Q: What does ωB97X-D3(BJ) give for the transition state of the gas-phase protolysis Ru(acac)2(CO)2 + N2H4 → Ru(NH2NH)(acac)(CO)2 + Hacac (singlet path; Hacac: acetylacetone (enol), acac: acetylacetonate)?
A: The Ru···O separation in the bond undergoing cleavage is 2.08 Å, the Ru-O Mayer bond order (breaking bond) is 0.37, the H···N separation in the bond undergoing cleavage is 2.43 Å, the H-N Mayer bond order (breaking bond) is 0.03, the incipient Ru–N bond distance is 2.05 Å and the Mayer's bond order for the nascent ruthenium-nitrogen bond is 0.78.